Calculations on Au(PF3)Cl in the solid state (molecular crystal, orthorhombic, sp. gr. Pnma, 4 f.u. per unit cell) with rev-vdW-DF2 (remark: this method missed its lab check on differences between like compounds; this functional's sublimation energies depend on the pseudopotentials) yield a static sublimation energy without vibrational contributions of 78.5 kJ/mol, a ΔH_subl at T = 298 K of 73.7 kJ/mol, a rigid-molecule static sublimation energy (in-crystal molecular geometry) of 85.2 kJ/mol and an intramolecular energy change on going from the crystal conformation to the relaxed gas-phase conformation of -6.8 kJ/mol.

With RPBE on rescaled PBEsol geometries, we obtain for a (243) slab of Al3Sc (scandium trialuminide) (L12 structure, unreconstructed, vicinal to (111), second lowest-energy edge termination in PBEsol at midway chemical potentials, whose least coordinated atom is Al with 6 neighbours, with 0.33 fewer Sc atoms per period than the crystal and its terraces would have) (remark: not checked against measurements) a surface energy (chemical potentials midway between the pure elements' limits) of 1.34 J m⁻².